Relaxed structures from a DFT study of interstitial N at the coincidence interface of Al3Sc(111) with N-terminated wurtzite AlN(000-1)

They can include metastable forms and reference structures, such as a clean host or a free molecule. Learned potentials proposed many of the starting structures, and made any amorphous part.

A slab (Al133N52Sc27, net moment 6.4 μB), relaxed in r2SCAN with the first 42 atoms held:
212
Lattice="11.5584 0 0 -5.7792 10.0099 0 0 0 37.7" pbc="T T F"
N 8.093 0.797 13.529
N -0.288 1.554 13.53
Al 9.463 2.091 13.466
N 9.018 3.924 13.533
N 5.02 0.044 13.587
N 2.839 2.342 13.647
N 5.932 3.157 13.574
N 0.586 4.606 13.583
N 3.678 5.422 13.57
N 6.767 6.238 13.65
N -1.651 6.96 13.588
N 1.432 7.695 13.643
N 4.521 8.515 13.576
N -3.883 9.276 13.588
Al 3.24 0.523 14.183
Al 6.345 1.363 14.18
Al 1.031 2.829 14.208
Al 4.173 3.673 14.19
Al 7.252 4.425 14.202
Al -1.172 5.153 14.186
Al 1.919 5.875 14.188
Al 4.947 6.727 14.184
Al -3.413 7.491 14.183
Al -0.34 8.261 14.179
Al 2.761 9.023 14.195
Al 5.872 9.765 14.184
Al -2.12 7.066 16.731
Al -3.563 9.593 16.725
Al -0.656 9.577 16.728
Al 6.552 2.018 16.8
Al 0.74 2.106 16.828
Sc 3.612 2.074 16.824
Al 5.075 4.538 16.765
Al 7.989 4.525 16.83
Al -0.712 4.599 16.801
Al 2.209 4.629 16.763
Sc 6.587 7.032 16.822
Sc 0.801 7.121 16.827
Al 3.72 7.064 16.758
Al 2.271 9.589 16.826
Al 5.16 9.605 16.795
Sc 9.444 2.069 16.915
N 3.24 0.551 6.541
N 4.124 3.631 6.534
N 1.892 5.927 6.54
N 5.008 6.716 6.501
N -3.433 7.481 6.542
N -0.328 8.248 6.521
N 6.351 1.312 6.554
N 0.997 2.846 6.59
N 7.237 4.399 6.554
N -1.214 5.17 6.566
N 2.786 9.017 6.559
N 5.895 9.795 6.617
Al 5.07 0.015 6.836
N 9.461 2.09 6.814
Al 0.518 4.604 6.849
Al -1.601 6.952 6.843
Al 4.616 8.488 6.845
Al 8.087 0.833 6.873
Al -0.296 1.562 6.86
Al 2.733 2.362 6.863
Al 5.918 3.054 6.857
Al 9.06 3.909 6.875
Al 3.72 5.473 6.853
Al 6.728 6.217 6.851
Al 1.393 7.744 6.859
Al -3.929 9.295 6.878
N 4.981 0.037 8.81
Al 9.452 2.083 8.833
N 2.843 2.328 8.798
N 5.895 3.166 8.797
N 0.59 4.684 8.816
N 3.656 5.402 8.799
N 6.806 6.215 8.793
N -1.682 6.985 8.814
N 1.465 7.715 8.797
N 4.523 8.494 8.816
N -3.842 9.263 8.815
N 8.104 0.756 8.889
N 8.976 3.917 8.889
N -0.308 1.581 8.966
Al 6.318 1.326 9.182
Al 1.042 2.874 9.185
Al -1.202 5.192 9.195
Al 5 6.709 9.203
Al -0.334 8.254 9.205
Al 5.893 9.766 9.172
Al 3.244 0.541 9.296
Al 4.125 3.63 9.287
Al 7.218 4.434 9.29
Al 1.899 5.936 9.292
Al -3.424 7.479 9.295
Al 2.779 8.988 9.296
N 6.309 1.343 11.148
N 3.227 0.55 11.218
N 1.07 2.87 11.162
N 4.128 3.632 11.203
N 7.208 4.443 11.202
N -1.181 5.19 11.159
N 1.904 5.939 11.21
N 5.007 6.704 11.169
N -3.436 7.475 11.218
N -0.317 8.253 11.179
N 2.762 8.981 11.21
N 5.908 9.738 11.151
Al 8.073 0.78 11.544
Al -0.274 1.557 11.459
N 9.448 2.096 11.456
Al 5.015 0.04 11.64
Al 9.009 3.947 11.551
Al 0.578 4.636 11.643
Al -1.644 6.965 11.643
Al 4.556 8.501 11.639
Al 2.809 2.349 11.678
Al 5.908 3.13 11.656
Al 3.682 5.429 11.652
Al 6.768 6.224 11.681
Al 1.435 7.714 11.678
Al -3.891 9.273 11.657
Sc 0.805 0.429 19.223
Al 3.675 0.388 19.168
Sc 6.567 0.367 19.219
Al 9.471 0.384 19.203
Al -0.662 2.932 19.206
Al 2.207 2.933 19.171
Al 5.119 2.895 19.151
Al 7.976 2.897 19.205
Sc -2.148 5.419 19.225
Al 0.766 5.408 19.151
Sc 3.67 5.41 19.225
Al 6.543 5.381 19.172
Al -3.547 7.925 19.17
Al -0.683 7.912 19.167
Al 2.255 7.909 19.17
Al 5.121 7.923 19.151
Al 5.113 1.232 21.55
Sc -2.107 8.744 21.55
Al -0.654 1.238 21.568
Al 2.225 1.242 21.558
Al 8.005 1.233 21.564
Al -2.115 3.748 21.57
Al 3.666 3.745 21.557
Sc 6.547 3.733 21.557
Sc 0.782 3.752 21.55
Al -3.56 6.24 21.564
Al -0.671 6.244 21.554
Al 2.234 6.241 21.557
Al 5.117 6.239 21.563
Al -4.994 8.748 21.56
Al 0.784 8.74 21.552
Sc 3.677 8.739 21.552
Al 0.779 2.071 23.921
Sc 3.671 2.074 23.916
Al 6.564 2.081 23.932
Sc 9.452 2.074 23.934
Al -0.665 4.571 23.931
Al 2.229 4.577 23.922
Al 5.114 4.578 23.923
Al 8.003 4.572 23.93
Al -2.111 7.071 23.918
Sc 0.784 7.077 23.912
Al 3.679 7.07 23.916
Sc 6.563 7.073 23.943
Al -3.558 9.578 23.91
Al -0.66 9.583 23.913
Al 2.23 9.583 23.923
Al 5.12 9.58 23.919
Sc 0.78 0.395 26.278
Al 3.665 0.386 26.254
Sc 6.569 0.419 26.254
Al 9.462 0.417 26.311
Al -0.681 2.895 26.319
Al 2.234 2.894 26.289
Al 5.125 2.93 26.283
Al 8.002 2.917 26.327
Sc -2.106 5.403 26.288
Al 0.786 5.419 26.278
Sc 3.675 5.413 26.298
Al 6.568 5.382 26.317
Al -3.541 7.906 26.308
Al -0.671 7.915 26.257
Al 2.243 7.915 26.265
Al 5.121 7.911 26.305
Al 4.997 1.309 28.487
Al 0.79 8.653 28.481
Sc 0.794 3.745 28.6
Al -0.646 6.255 28.64
Al 2.193 1.215 28.687
Al 8.141 1.334 28.685
Al 3.661 3.787 28.709
Al -3.54 6.205 28.681
Al 2.246 6.241 28.684
Al 5.109 6.224 28.694
Al -4.976 8.747 28.669
Sc 3.659 8.747 28.655
Sc -2.056 8.77 28.684
Al -0.66 1.233 28.786
Al -2.081 3.737 28.8
Sc 6.535 3.711 28.788
Al 6.39 0.34 30.502
Sc 3.808 1.999 30.959
Al -0.468 4.675 31.026
Al -2.127 6.825 30.953
Al 3.698 7.025 31.029
Sc 6.578 6.995 31.01
Sc 0.782 7.276 30.951
Al 5.253 9.571 30.977
Al 0.846 2.034 31.054
Al 4.909 4.648 31.139
Al -3.651 9.584 31.084
Al 2.224 4.589 31.156

A slab (Al133N53Sc27, net moment 6.4 μB), relaxed in r2SCAN with the first 42 atoms held:
213
Lattice="11.5584 0 0 -5.7792 10.0099 0 0 0 37.7" pbc="T T F"
N 8.093 0.797 13.529
N -0.288 1.554 13.53
Al 9.463 2.091 13.466
N 9.018 3.924 13.533
N 5.02 0.044 13.587
N 2.839 2.342 13.647
N 5.932 3.157 13.574
N 0.586 4.606 13.583
N 3.678 5.422 13.57
N 6.767 6.238 13.65
N -1.651 6.96 13.588
N 1.432 7.695 13.643
N 4.521 8.515 13.576
N -3.883 9.276 13.588
Al 3.24 0.523 14.183
Al 6.345 1.363 14.18
Al 1.031 2.829 14.208
Al 4.173 3.673 14.19
Al 7.252 4.425 14.202
Al -1.172 5.153 14.186
Al 1.919 5.875 14.188
Al 4.947 6.727 14.184
Al -3.413 7.491 14.183
Al -0.34 8.261 14.179
Al 2.761 9.023 14.195
Al 5.872 9.765 14.184
Al -2.12 7.066 16.731
Al -3.563 9.593 16.725
Al -0.656 9.577 16.728
Al 6.552 2.018 16.8
Al 0.74 2.106 16.828
Sc 3.612 2.074 16.824
Al 5.075 4.538 16.765
Al 7.989 4.525 16.83
Al -0.712 4.599 16.801
Al 2.209 4.629 16.763
Sc 6.587 7.032 16.822
Sc 0.801 7.121 16.827
Al 3.72 7.064 16.758
Al 2.271 9.589 16.826
Al 5.16 9.605 16.795
Sc 9.444 2.069 16.915
N 3.24 0.551 6.542
N 4.124 3.631 6.534
N 1.892 5.927 6.54
N 5.008 6.716 6.501
N -3.433 7.481 6.543
N -0.328 8.248 6.52
N 6.351 1.312 6.554
N 0.997 2.846 6.591
N 7.237 4.399 6.554
N -1.214 5.17 6.566
N 2.786 9.017 6.56
N 5.895 9.795 6.617
Al 5.07 0.016 6.836
N 9.461 2.09 6.815
Al 0.518 4.604 6.85
Al -1.601 6.952 6.843
Al 4.616 8.488 6.845
Al 8.087 0.833 6.874
Al -0.296 1.562 6.86
Al 2.733 2.362 6.864
Al 5.918 3.053 6.858
Al 9.06 3.909 6.875
Al 3.72 5.473 6.853
Al 6.728 6.217 6.852
Al 1.393 7.744 6.859
Al -3.929 9.295 6.878
N 4.981 0.037 8.81
Al 9.452 2.083 8.834
N 2.843 2.329 8.799
N 5.895 3.166 8.798
N 0.59 4.684 8.816
N 3.657 5.402 8.8
N 6.806 6.215 8.793
N -1.682 6.985 8.814
N 1.465 7.715 8.797
N 4.523 8.494 8.816
N -3.842 9.263 8.815
N 8.104 0.757 8.889
N 8.976 3.917 8.889
N -0.308 1.581 8.967
Al 6.318 1.326 9.183
Al 1.042 2.874 9.185
Al -1.202 5.192 9.195
Al 5 6.709 9.203
Al -0.334 8.254 9.206
Al 5.893 9.766 9.172
Al 3.244 0.541 9.296
Al 4.125 3.63 9.288
Al 7.218 4.434 9.29
Al 1.899 5.936 9.291
Al -3.424 7.479 9.295
Al 2.779 8.988 9.296
N 6.309 1.343 11.149
N 3.227 0.55 11.218
N 1.07 2.87 11.162
N 4.128 3.632 11.204
N 7.208 4.443 11.203
N -1.182 5.19 11.159
N 1.904 5.94 11.21
N 5.007 6.704 11.169
N -3.436 7.475 11.219
N -0.317 8.253 11.18
N 2.762 8.981 11.21
N 5.908 9.738 11.151
Al 8.073 0.78 11.543
Al -0.274 1.557 11.458
N 9.448 2.096 11.456
Al 5.015 0.04 11.64
Al 9.009 3.948 11.551
Al 0.578 4.636 11.643
Al -1.644 6.965 11.643
Al 4.556 8.501 11.639
Al 2.809 2.349 11.679
Al 5.908 3.131 11.657
Al 3.682 5.429 11.652
Al 6.768 6.224 11.681
Al 1.436 7.714 11.678
Al -3.891 9.273 11.656
Al 5.122 7.923 19.149
Sc 0.806 0.429 19.225
Al 3.676 0.388 19.166
Sc 6.567 0.368 19.218
Al 9.471 0.385 19.203
Al -0.663 2.932 19.207
Al 2.206 2.934 19.171
Al 5.119 2.896 19.151
Al 7.976 2.897 19.206
Sc -2.147 5.419 19.224
Al 0.766 5.407 19.15
Sc 3.669 5.41 19.223
Al 6.544 5.383 19.174
Al -3.548 7.926 19.168
Al -0.683 7.911 19.165
Al 2.256 7.909 19.168
Al 5.112 1.233 21.548
Sc -2.111 8.741 21.543
Al 0.785 8.738 21.545
Al -0.654 1.237 21.574
Al 2.223 1.241 21.563
Al 8.006 1.233 21.565
Al -2.116 3.745 21.575
Al 3.666 3.745 21.557
Sc 6.548 3.737 21.558
Sc 0.781 3.752 21.553
Al -3.561 6.239 21.565
Al -0.671 6.243 21.553
Al 2.233 6.241 21.554
Al 5.119 6.239 21.561
Al -4.993 8.749 21.559
Sc 3.682 8.737 21.551
Al 0.779 2.07 23.925
Sc 3.676 2.077 23.919
Al 6.563 2.093 23.924
Al -0.668 4.57 23.934
Al 2.232 4.578 23.92
Al 5.115 4.579 23.929
Al 7.998 4.57 23.943
Al -2.114 7.069 23.918
Sc 0.788 7.076 23.907
Al 3.684 7.075 23.92
Sc 6.561 7.071 23.938
Al -3.562 9.58 23.91
Al -0.661 9.578 23.884
Al 2.239 9.579 23.901
Al 5.122 9.585 23.931
Sc 9.444 2.075 23.951
Al 3.668 0.367 26.219
Sc 6.581 0.394 26.19
Al -0.657 7.904 26.248
Sc 0.787 0.41 26.306
Al 9.461 0.413 26.311
Al -0.687 2.902 26.327
Al 2.24 2.906 26.291
Al 5.135 2.927 26.305
Sc -2.11 5.4 26.293
Al 0.788 5.422 26.274
Sc 3.675 5.424 26.29
Al 6.562 5.381 26.338
Al -3.555 7.899 26.303
Al 2.25 7.92 26.271
Al 5.132 7.917 26.321
Al 7.979 2.909 26.381
Al 5.131 1.191 28.435
Al 0.797 8.705 28.487
Sc 0.793 3.757 28.59
Al -0.634 6.258 28.625
Sc -2.057 8.742 28.642
Al 2.302 1.249 28.692
Al 3.651 3.835 28.693
Al -3.549 6.218 28.679
Al 2.253 6.272 28.678
Al 5.104 6.27 28.703
Al -4.95 8.787 28.672
Sc 3.664 8.804 28.68
Al 7.927 1.295 28.807
Al -2.102 3.731 28.804
Al -0.692 1.282 28.856
Sc 6.487 3.7 28.94
N 6.274 1.76 29.908
Al 6.346 0.058 30.777
Sc 4.18 2.097 30.878
Al -2.119 6.844 30.93
Al 1.032 2.054 31.017
Al -0.46 4.679 30.996
Al 3.696 7.119 31.03
Sc 6.6 7.064 31.003
Sc 0.781 7.262 30.957
Al 5.36 9.626 30.983
Al 2.246 4.611 31.127
Al -3.493 9.626 31.085
Al 4.893 4.799 31.21

A slab (Al133N53Sc27, net moment 6.4 μB), relaxed in r2SCAN with the first 42 atoms held:
213
Lattice="11.5584 0 0 -5.7792 10.0099 0 0 0 37.7" pbc="T T F"
N 8.093 0.797 13.529
N -0.288 1.554 13.53
Al 9.463 2.091 13.466
N 9.018 3.924 13.533
N 5.02 0.044 13.587
N 2.839 2.342 13.647
N 5.932 3.157 13.574
N 0.586 4.606 13.583
N 3.678 5.422 13.57
N 6.767 6.238 13.65
N -1.651 6.96 13.588
N 1.432 7.695 13.643
N 4.521 8.515 13.576
N -3.883 9.276 13.588
Al 3.24 0.523 14.183
Al 6.345 1.363 14.18
Al 1.031 2.829 14.208
Al 4.173 3.673 14.19
Al 7.252 4.425 14.202
Al -1.172 5.153 14.186
Al 1.919 5.875 14.188
Al 4.947 6.727 14.184
Al -3.413 7.491 14.183
Al -0.34 8.261 14.179
Al 2.761 9.023 14.195
Al 5.872 9.765 14.184
Al -2.12 7.066 16.731
Al -3.563 9.593 16.725
Al -0.656 9.577 16.728
Al 6.552 2.018 16.8
Al 0.74 2.106 16.828
Sc 3.612 2.074 16.824
Al 5.075 4.538 16.765
Al 7.989 4.525 16.83
Al -0.712 4.599 16.801
Al 2.209 4.629 16.763
Sc 6.587 7.032 16.822
Sc 0.801 7.121 16.827
Al 3.72 7.064 16.758
Al 2.271 9.589 16.826
Al 5.16 9.605 16.795
Sc 9.444 2.069 16.915
N 3.24 0.551 6.542
N 4.124 3.631 6.534
N 1.892 5.927 6.54
N 5.008 6.716 6.502
N -3.433 7.481 6.542
N -0.328 8.248 6.52
N 6.351 1.312 6.553
N 0.998 2.846 6.59
N 7.237 4.399 6.554
N -1.213 5.17 6.565
N 2.786 9.017 6.559
N 5.895 9.795 6.614
Al 5.07 0.016 6.835
N 9.461 2.089 6.814
Al 0.519 4.604 6.849
Al -1.601 6.952 6.842
Al 4.616 8.488 6.845
Al 8.087 0.833 6.873
Al -0.296 1.562 6.859
Al 2.733 2.362 6.863
Al 5.918 3.053 6.857
Al 9.06 3.909 6.875
Al 3.721 5.473 6.853
Al 6.728 6.217 6.851
Al 1.393 7.744 6.859
Al -3.929 9.295 6.877
N 4.982 0.037 8.81
Al 9.452 2.083 8.833
N 2.843 2.329 8.798
N 5.895 3.166 8.797
N 0.59 4.684 8.816
N 3.657 5.402 8.8
N 6.806 6.215 8.793
N -1.682 6.985 8.814
N 1.465 7.715 8.797
N 4.523 8.494 8.816
N -3.842 9.263 8.815
N 8.104 0.757 8.889
N 8.976 3.917 8.888
N -0.307 1.581 8.965
Al 6.319 1.326 9.183
Al 1.042 2.874 9.185
Al -1.202 5.192 9.195
Al 5 6.709 9.203
Al -0.334 8.254 9.205
Al 5.893 9.766 9.173
Al 3.244 0.541 9.295
Al 4.125 3.629 9.287
Al 7.218 4.434 9.29
Al 1.899 5.936 9.291
Al -3.424 7.479 9.295
Al 2.779 8.988 9.295
N 6.309 1.343 11.149
N 3.227 0.55 11.217
N 1.07 2.87 11.162
N 4.128 3.632 11.203
N 7.208 4.442 11.202
N -1.182 5.19 11.159
N 1.904 5.939 11.21
N 5.007 6.704 11.169
N -3.436 7.475 11.218
N -0.317 8.253 11.18
N 2.762 8.981 11.209
N 5.909 9.738 11.151
Al 8.073 0.78 11.544
Al -0.273 1.557 11.46
N 9.448 2.096 11.456
Al 5.015 0.04 11.64
Al 9.009 3.947 11.551
Al 0.578 4.636 11.643
Al -1.644 6.965 11.643
Al 4.556 8.501 11.639
Al 2.809 2.349 11.678
Al 5.908 3.13 11.656
Al 3.682 5.429 11.652
Al 6.768 6.224 11.681
Al 1.436 7.714 11.678
Al -3.891 9.273 11.657
Al 5.12 7.923 19.149
Sc 0.806 0.43 19.222
Al 3.677 0.39 19.171
Sc 6.567 0.368 19.223
Al 9.47 0.384 19.202
Al -0.661 2.933 19.203
Al 2.207 2.934 19.17
Al 5.12 2.895 19.152
Al 7.974 2.898 19.204
Sc -2.146 5.42 19.226
Al 0.767 5.41 19.151
Sc 3.67 5.41 19.225
Al 6.544 5.381 19.173
Al -3.545 7.926 19.17
Al -0.682 7.913 19.169
Al 2.254 7.909 19.17
Sc 0.782 3.752 21.545
Sc 3.676 8.741 21.549
Al -0.653 1.237 21.564
Al 2.228 1.243 21.558
Al 5.116 1.231 21.56
Al 8.002 1.232 21.568
Al -2.114 3.748 21.568
Al 3.667 3.744 21.559
Sc 6.549 3.734 21.56
Al -3.555 6.242 21.563
Al -0.67 6.247 21.557
Al 2.234 6.242 21.559
Al 5.116 6.24 21.559
Al -4.992 8.747 21.554
Sc -2.105 8.746 21.555
Al 0.784 8.742 21.559
Al 0.782 2.072 23.913
Sc 3.672 2.072 23.926
Al 6.563 2.076 23.948
Sc 9.447 2.075 23.926
Al -0.666 4.573 23.921
Al 2.228 4.58 23.915
Al 5.113 4.58 23.92
Al 8.004 4.572 23.929
Al -2.105 7.082 23.932
Sc 0.782 7.08 23.923
Al 3.68 7.077 23.912
Sc 6.573 7.071 23.925
Al -3.55 9.578 23.913
Al -0.655 9.584 23.937
Al 2.226 9.587 23.932
Al 5.124 9.581 23.909
Sc 0.788 0.4 26.27
Al 3.681 0.371 26.282
Sc 6.581 0.406 26.314
Al 9.471 0.416 26.28
Al -0.68 2.893 26.286
Al 2.233 2.902 26.281
Al 5.127 2.933 26.291
Al 7.998 2.905 26.341
Sc -2.106 5.4 26.284
Al 0.768 5.417 26.259
Sc 3.668 5.433 26.293
Al 6.568 5.376 26.308
Al -3.523 7.91 26.314
Al -0.64 7.902 26.315
Al 2.233 7.917 26.259
Al 5.16 7.904 26.256
Al 4.936 1.359 28.495
Sc 0.77 3.733 28.557
Al -0.681 6.213 28.645
Al 2.21 6.155 28.642
Al 5.159 6.21 28.642
Sc 3.746 8.722 28.575
Al -0.652 1.244 28.746
Al 2.184 1.222 28.687
Al 3.635 3.805 28.701
Al -3.578 6.224 28.656
Al -4.935 8.77 28.664
Al 0.911 8.753 28.707
Al 8.149 1.303 28.75
Al -2.093 3.724 28.766
Sc 6.53 3.695 28.81
Sc -1.993 8.763 28.769
N 2.237 7.708 29.779
Al 6.276 0.623 30.58
Al 0.777 2.042 31.045
Sc 3.728 2.053 30.981
Al -0.557 4.527 31.008
Al -2.264 6.613 30.966
Sc 6.482 7.064 30.993
Sc 0.672 7.165 31.002
Al 3.641 7.213 31.037
Al 5.233 9.631 30.966
Al 4.776 4.749 31.089
Al -3.661 9.616 31.097
Al 2.122 4.522 31.221
